Computed values

According to HISS, SrLaVO<sub>4</sub> (Cmmm) (remark: doubtful: the cells may be in different spin or electronic states, so their differences needn't come from the stated change) has a theoretical band gap E<sub>g</sub> of 3.0 eV. At the MGGAC level, In<sub>3</sub>BAs<sub>2</sub>Sb<sub>2</sub> (P3m1) shows a theoretical band gap E<sub>g</sub> of 0.0 eV. Measurements on Bi2O3 (P-421c) find a band gap of 2.58 eV (β, indirect). At the DFT-HSE06 level, bismuth sesquioxide (Bi<sub>2</sub>O<sub>3</sub>) (P-42<sub>1</sub>c) shows a theoretical band gap E<sub>g</sub> of 2.6 eV. At the DFT-r2SCAN level, Al3NP2 (P3m1) shows a theoretical band gap E<sub>g</sub> of 0.6 eV.